First-principles data

| Formula | Case | Method | Remark | Portion of the band attributable to the stated motion [%] |
|---|---|---|---|---|
| clean Mo(110) | band of the torsion of CH3 bonded to three Mo (mixed with the rock of CH3 bonded to three Mo; one mode per cell) at the reacting site before the step Me* + H* → CH4 (earlier: CH4 dissociates at a bond to H), lateral cell size 1.1 nm² | r2SCAN+rVV10 | - | 69 |
| α-cristobalite SiO2(101) with 4.9 single silanols per nm² | band of the torsion of OH bonded to Si (mixed with the bend of MoH bonded to two N and O; the highest in wavenumber of 3 such; one mode per cell) at the reacting site after the step O-Mo(NMe2)3* → O-MoH(NMe2)2* + MeN=CH2 (earlier: Mo(NMe2)4 binds at O-H and loses NMe2 as HNMe2), 1.6 nm² cell | r2SCAN+rVV10 | the product may have lower forms | 53 |
| a-InGaZnO4 surface at a coverage of 6.9 OH/nm² | band of the wag of CH2 bonded to C and N (mixed with the umbrella of CH3 bonded to C; 2 modes per cell) at the reacting site before the step O-H* + O-SiH2(NEt2)* → (O)2SiH2* + HNEt2 (earlier: SiH2(NEt2)2 binds at O-H and loses NEt2 as HNEt2), lateral cell size 1.2 nm² | r2SCAN+rVV10 | one small patch, and a learned potential made the glass | 63 |
| Ir(111), with a quarter layer of O in fcc hollows (2×2) | band of the skeletal bend at CH bonded to two C and Ru (mixed with the antisymmetric Ru-C stretch of CH bonded to two C and Ru; 2 modes per cell) at the reacting site after the step RuCp2 → Ru(C5H5)* + C5H5*, 1.0 nm² cell | r2SCAN+rVV10 | the product may have lower forms | 70 |